First-principles data

Task: estimate the r2SCAN meta-GGA result for an O atom (neighbours Ga at 1.89 Å (which has 4 O), In at 2.10 Å (4 O), In at 2.14 Å (3 O); 2.63 Å from the defect) at an O vacancy holding one H (charge 0; as H on metal; the missing O was bonded to 2 In and 1 Ga; nearest metals Ga at 1.6 Å, In at 2.3 Å, In at 3.2 Å, Ga at 3.3 Å and In at 3.6 Å) in InGaZnO4 (amorphous, low density, 4.75 g/cm³) (remark: a learned potential made the glass; this form is never the stable one in HSE06).
Answer: spin-up minus spin-down s-electron count in the atomic PAW sphere 0.012 electrons and p-projected spin density integrated over the atomic PAW sphere 0.058 electrons